DFT results

| Crystal | Method | Remark | Length of the breaking Nb-O bond in the transition state [Å] | Imaginary frequency of the transition state (magnitude, rigid slab) [1/cm] | net Bader charge of the adsorbate at the transition state [e] | E$_{ZPE}$(TS) − E$_{ZPE}$(IS) [eV] |
|---|---|---|---|---|---|---|
| reaction NbCp(CO)3* → NbCp(CO)2* + CO* on Si-terminated NbSi2(10-12) | rev-vdW-DF2 | the barrier may be too low, as DFT didn't follow the whole path; the barrier may be far too high, as the path may not begin at the reactant's lowest pose; an earlier saddle may be higher | 3.18 | 68 | -0.88 | -0.05 |